Computed values

## Cd₄Zn₂Se₂TeS₃ (P1, triclinic)
PET-MAD-S 1.6 (machine-learned potential) results
Voigt–Reuss–Hill shear modulus: 19.04 GPa
Young's modulus (Voigt–Reuss–Hill average): 51.23 GPa
highest Gamma-point phonon wavenumber of the calculated cell: 303.8 cm⁻¹
mixing energy relative to Cd₂ZnSeTe₂ and Cd₂ZnSeS₂ in the Cmc21 structure: 12.87 meV atom⁻¹
Poisson's ratio (Voigt–Reuss–Hill average): 0.345
longitudinal wave speed c_L in a polycrystal: 3.951 km s⁻¹

## Ti₃TaRu₄ (P4/mmm, tetragonal)
PET-OMat-S (machine-learned potential) results
heat of formation: -0.6 eV/atom